Calculated properties

Task: estimate the r2SCAN+rVV10 result for an N atom (in C2H6N; bonded to 2 C, and to 2 W of the surface) of the adsorbed product of the step Hf(NMe2)4 → Hf(NMe2)3* + NMe2* on W(110) surface with a 1/2 ML (2×1) oxygen overlayer in threefold sites (coverage 0.88 per nm²) (remark: the product may have lower forms).
Answer: minimum bond distance r_min(N–C) 1.46 Å, d_max(N–C) 1.48 Å, length of the shortest bond from nitrogen to surface tungsten 2.15 Å, longest N–W bond length to the surface 2.23 Å and height z (z = 0 at the top heavy atom of the adsorbate-free surface) 0.7 Å